First-principles data

With PBEsol+DMFT at 600 K with a fixed double counting, we obtain for cubic BeMn in Pm-3m, cubic (double counting: fixed, kelvin: 600) a magnetic-ion contribution to the states at the poorer edge of the DMFT gap (0 if there is no gap or a wide band sets it) of 0.0 %.